Computed values

Sc₄As₃Te in Cmmm, no. 65
functional: r2SCAN
electronic density of states N(E_F) with SO coupling: 0.27 per eV per atom

UAsSe in P4/nmm, no. 129
functional: r2SCAN
electronic density of states N(E_F) with SO coupling: 0.55 per eV per atom

RuIr₃O₈ in Immm, no. 71
functional: r2SCAN
electronic density of states N(E_F) with SO coupling: 0.41 per eV per atom
spin-orbit-corrected cohesive energy E_coh: 5.04 eV/atom

Sn₅S₆ in C2/m, no. 12
functional: r2SCAN+rVV10
electronic density of states N(E_F) with SO coupling: 0.31 per eV per atom

HfTi₂N₄ in Cmcm, no. 63
functional: r2SCAN
electronic density of states N(E_F) with SO coupling: 0.06 per eV per atom
spin-orbit-corrected cohesive energy E_coh: 6.66 eV/atom

C14 TaCo₂
functional: r2SCAN
electronic density of states N(E_F) with SO coupling: 1.17 per eV per atom
spin-orbit-corrected cohesive energy E_coh: 5.69 eV/atom

Li₄TaO₄ in I4/m, no. 87
functional: r2SCAN
electronic density of states N(E_F) with SO coupling: 0.03 per eV per atom
spin-orbit-corrected cohesive energy E_coh: 5.17 eV/atom

YCI in C2/m, no. 12
functional: r2SCAN+rVV10
electronic density of states N(E_F) with SO coupling: 0.33 per eV per atom

rock salt cadmium(II) telluride in Fm3̄m, no. 225
functional: r2SCAN+rVV10
electronic density of states N(E_F) with SO coupling: 0.44 per eV per atom

Te3Se4 in C2/m
functional: r2SCAN+rVV10
electronic density of states N(E_F) with SO coupling: 0.29 per eV per atom

Cu₂HgGeTe₂S₂ in Fmm2, no. 42
functional: r2SCAN
electronic density of states N(E_F) with SO coupling: 0.008 per eV per atom

Yb₂MgSi₂ in P4/mbm, no. 127
functional: r2SCAN
electronic density of states N(E_F) with SO coupling: 2.13 per eV per atom

Ag6Te2Se in C2/m
functional: r2SCAN
electronic density of states N(E_F) with SO coupling: 0.004 per eV per atom

Pt₂AlCrO₈ in Immm, no. 71
functional: r2SCAN
electronic density of states N(E_F) with SO coupling: 0.31 per eV per atom
spin-orbit-corrected cohesive energy E_coh: 4.90 eV/atom

EuCuSb in P6₃/mmc, no. 194
functional: r2SCAN
electronic density of states N(E_F) with SO coupling: 0.55 per eV per atom

Ge₃Te₂Se in P3̄m1, no. 164
functional: r2SCAN+rVV10
electronic density of states N(E_F) with SO coupling: 0.002 per eV per atom